Computed values

Crystal	System	Functional	Remark	Result
a-InGaZnO4 at a low density of 5.53 g/cm³	O atom (neighbours Ga at 2.12 Å (which has 5 O), In at 2.12 Å (6 O), In at 2.17 Å (5 O), In at 2.18 Å (4 O); 3.75 Å from the defect) at an O vacancy holding one H (charge 0; as H on metal; the missing O was bonded to 4 In; nearest metals In at 2.1 Å, In at 2.2 Å, In at 2.6 Å, In at 2.7 Å and Ga at 3.6 Å)	LAK on r²SCAN geometries	a learned potential made the glass; this form is never the stable one in HSE06	atomic s spin population ρs in the PAW sphere 0.004 electrons; p component of the local spin magnetization in the PAW sphere 0.056 electrons
amorphous phase of In-Ga-Zn-O with 1:2:1 cation stoichiometry	Zn atom (neighbours O at 1.92, 2.01, 2.05 and 2.14 Å; nearest metal Ga at 2.82 Å; 1.84 Å from the defect) at an O vacancy (charge +1; the missing O was bonded to 1 In and 2 Zn; nearest metals Zn at 1.8 Å, In at 1.8 Å, Zn at 1.9 Å, Ga at 3.5 Å and Ga at 3.7 Å)	r2SCAN	a learned potential made the glass; this form is never the stable one in HSE06	atomic s spin population ρs in the PAW sphere 0.012 electrons; p component of the local spin magnetization in the PAW sphere 0.011 electrons; d spin density integrated over the atom's PAW sphere 0.011 electrons
gallium zinc oxide (amorphous, 1 Ga per 1 Zn)	O atom (neighbours Ga at 1.86 Å (which has 4 O), Ga at 1.91 Å (4 O), Zn at 1.97 Å (3 O); 2.43 Å from the defect) at an O vacancy (charge +1; the missing O was bonded to 1 Ga and 3 Zn; nearest metals Zn at 1.9 Å, Zn at 1.9 Å, Ga at 2.0 Å, Zn at 2.1 Å and Zn at 3.7 Å)	r2SCAN	a learned potential made the glass; this form is never the stable one in HSE06	atomic s spin population ρs in the PAW sphere 0.009 electrons; p component of the local spin magnetization in the PAW sphere 0.046 electrons
amorphous In-Ga-Zn oxide (In:Ga:Zn = 1:3:6)	H atom (neighbours Ga at 1.59 Å (which has 3 O), Zn at 1.72 Å (4 O); nearest O at 2.29 and 2.48 Å) at an O vacancy holding one H (charge 0; as H on metal; the missing O was bonded to 1 Ga and 3 Zn; nearest metals Zn at 1.6 Å, Zn at 1.7 Å, Zn at 1.8 Å, Zn at 3.5 Å and Zn at 3.5 Å)	r2SCAN	a learned potential made the glass; this form is never the stable one in HSE06	atomic s spin population ρs in the PAW sphere 0.004 electrons
amorphous phase of In-Ga-Zn-O with 1:4:1 cation stoichiometry	Ga atom (neighbours O at 1.86, 1.89, 2.01 and 2.27 Å; nearest metal Zn at 3.00 Å; 1.81 Å from the defect) with the most spin in its sphere at an O vacancy holding one H (charge 0; as H on metal; the missing O was bonded to 2 Ga and 1 Zn; nearest metals Ga at 1.8 Å, Ga at 2.0 Å, Zn at 2.1 Å, Ga at 2.9 Å and Ga at 3.6 Å)	LAK on r²SCAN geometries	a learned potential made the glass; it may ionize in a larger cell; this form is never the stable one in HSE06	atomic s spin population ρs in the PAW sphere 0.198 electrons; p component of the local spin magnetization in the PAW sphere 0.107 electrons; d spin density integrated over the atom's PAW sphere -0.003 electrons
amorphous form of Ga2O3	Ga atom (neighbours O at 1.80, 1.86 and 1.89 Å; nearest metal Ga at 2.95 Å; 1.78 Å from the defect) with the most spin in its sphere at an O vacancy (charge +1; the missing O was bonded to 3 Ga; nearest metals Ga at 1.8 Å, Ga at 1.8 Å, Ga at 2.8 Å, Ga at 3.1 Å and Ga at 3.6 Å)	LAK on r²SCAN geometries	a learned potential made the glass; this form is never the stable one in HSE06	atomic s spin population ρs in the PAW sphere 0.096 electrons; p component of the local spin magnetization in the PAW sphere 0.101 electrons; d spin density integrated over the atom's PAW sphere 0.006 electrons
amorphous In-Ga-Zn oxide (In:Ga:Zn = 1:1:2)	Zn atom (neighbours O at 1.92, 1.99, 2.06 and 2.11 Å; H at 1.67 Å; nearest metal Zn at 2.82 Å; 1.67 Å from the defect) at interstitial H (charge 0; as H on metal; nearest metals Zn at 1.7 Å, Zn at 1.7 Å, Ga at 2.7 Å, Zn at 3.1 Å and In at 3.2 Å)	LAK on r²SCAN geometries	a learned potential made the glass; the structure isn't a minimum in HSE06; this form is never the stable one in HSE06	atomic s spin population ρs in the PAW sphere -0.011 electrons; p component of the local spin magnetization in the PAW sphere 0.002 electrons; d spin density integrated over the atom's PAW sphere 0.091 electrons
indium gallium oxide (amorphous, 1 In per 5 Ga)	In atom (neighbours O at 2.09, 2.10, 2.18, 2.26 and 2.28 Å; nearest metal Ga at 2.92 Å; 2.17 Å from the defect) at an O vacancy (charge +1; the missing O was bonded to 1 In and 2 Ga; nearest metals Ga at 1.9 Å, In at 2.2 Å, Ga at 2.4 Å, Ga at 3.4 Å and Ga at 3.7 Å)	r2SCAN	a learned potential made the glass; this form is never the stable one in HSE06	atomic s spin population ρs in the PAW sphere 0.026 electrons; p component of the local spin magnetization in the PAW sphere 0.020 electrons; d spin density integrated over the atom's PAW sphere 0.006 electrons
indium zinc oxide (amorphous, 1 In per 2 Zn)	In atom (neighbours O at 2.09, 2.14, 2.21, 2.22, 2.23 and 2.33 Å; nearest metal Zn at 3.05 Å; 3.71 Å from the defect) at interstitial H (charge 0; as H on metal; nearest metals Zn at 1.7 Å, In at 2.2 Å, Zn at 2.3 Å, Zn at 2.7 Å and In at 3.2 Å)	r2SCAN	a learned potential made the glass; the structure isn't a minimum in HSE06; this form is never the stable one in HSE06	atomic s spin population ρs in the PAW sphere -0.001 electrons; p component of the local spin magnetization in the PAW sphere -0.001 electrons; d spin density integrated over the atom's PAW sphere 0.000 electrons
gallium zinc oxide (amorphous, 2 Ga per 1 Zn)	O atom (neighbours Ga at 1.84 Å (which has 3 O), Ga at 1.87 Å (4 O), Zn at 1.91 Å (4 O); 2.87 Å from the defect) at an O vacancy (charge +1; the missing O was bonded to 2 Ga and 1 Zn; nearest metals Ga at 1.7 Å, Ga at 1.8 Å, Zn at 2.2 Å, Zn at 3.0 Å and Ga at 3.0 Å)	r2SCAN	a learned potential made the glass; this form is never the stable one in HSE06	atomic s spin population ρs in the PAW sphere 0.004 electrons; p component of the local spin magnetization in the PAW sphere 0.046 electrons
indium gallium oxide (amorphous, 2 In per 1 Ga)	O atom (neighbours Ga at 1.87 Å (which has 4 O), In at 2.10 Å (3 O), In at 2.22 Å (6 O), In at 2.56 Å (6 O); 4.02 Å from the defect) at an O vacancy holding one H (charge 0; as H on metal; the missing O was bonded to 2 In and 2 Ga; nearest metals Ga at 1.9 Å, Ga at 2.1 Å, In at 2.2 Å, In at 2.6 Å and Ga at 3.4 Å)	r2SCAN	a learned potential made the glass; it may ionize in a larger cell; this form is never the stable one in HSE06	atomic s spin population ρs in the PAW sphere 0.005 electrons; p component of the local spin magnetization in the PAW sphere 0.043 electrons
amorphous phase of In-Ga-Zn-O with 2:1:3 cation stoichiometry	H atom (neighbours In at 1.93 Å (which has 5 O), In at 2.00 Å (5 O); nearest O at 2.54 and 2.59 Å) at an O vacancy holding one H (charge 0; as H on metal; the missing O was bonded to 3 In and 1 Zn; nearest metals In at 2.0 Å, In at 2.1 Å, Zn at 2.4 Å, Zn at 3.2 Å and Zn at 3.2 Å)	LAK on r²SCAN geometries	a learned potential made the glass; it may ionize in a larger cell; this form is never the stable one in HSE06	atomic s spin population ρs in the PAW sphere 0.003 electrons
amorphous phase of In-Ga-Zn-O with 1:3:2 cation stoichiometry	O atom (neighbours Ga at 1.82 Å (which has 3 O), Ga at 1.83 Å (4 O); 2.67 Å from the defect) at an O vacancy (charge +1; the missing O was bonded to 2 Ga and 1 Zn; nearest metals Ga at 1.6 Å, Ga at 1.9 Å, Zn at 2.1 Å, Zn at 3.8 Å and Ga at 3.8 Å)	r2SCAN	a learned potential made the glass; this form is never the stable one in HSE06	atomic s spin population ρs in the PAW sphere 0.005 electrons; p component of the local spin magnetization in the PAW sphere 0.077 electrons
gallium zinc oxide (amorphous, 1 Ga per 5 Zn)	O atom (neighbours Ga at 1.82 Å (which has 3 O), Zn at 1.93 Å (4 O), Zn at 2.09 Å (4 O); 2.88 Å from the defect) at an O vacancy (charge +1; the missing O was bonded to 1 Ga and 3 Zn; nearest metals Ga at 1.7 Å, Zn at 1.9 Å, Zn at 2.2 Å, Zn at 2.7 Å and Zn at 3.3 Å)	LAK on r²SCAN geometries	a learned potential made the glass; the structure isn't a minimum in HSE06; this form is never the stable one in HSE06	atomic s spin population ρs in the PAW sphere 0.004 electrons; p component of the local spin magnetization in the PAW sphere 0.076 electrons
amorphous phase of In-Ga-Zn-O with 4:2:3 cation stoichiometry	O atom (neighbours Ga at 1.86 Å (which has 3 O), In at 2.10 Å (5 O), In at 2.32 Å (5 O), In at 2.54 Å (6 O); 2.24 Å from the defect) at an O vacancy (charge +1; the missing O was bonded to 2 In and 1 Ga; nearest metals Ga at 1.7 Å, In at 2.0 Å, In at 2.1 Å, In at 3.1 Å and Ga at 3.2 Å)	r2SCAN	a learned potential made the glass; this form is never the stable one in HSE06	atomic s spin population ρs in the PAW sphere 0.008 electrons; p component of the local spin magnetization in the PAW sphere 0.045 electrons
gallium zinc oxide (amorphous, 1 Ga per 2 Zn)	Zn atom (neighbours O at 1.90, 1.91, 1.92 and 2.43 Å; nearest metal Ga at 2.96 Å; 4.39 Å from the defect) at an O vacancy (charge +1; the missing O was bonded to 3 Ga; nearest metals Ga at 1.6 Å, Ga at 1.9 Å, Ga at 2.4 Å, Zn at 3.5 Å and Zn at 3.7 Å)	HSE06 on r²SCAN geometries	a learned potential made the glass; this form is never the stable one in HSE06	atomic s spin population ρs in the PAW sphere 0.002 electrons; p component of the local spin magnetization in the PAW sphere 0.002 electrons; d spin density integrated over the atom's PAW sphere 0.001 electrons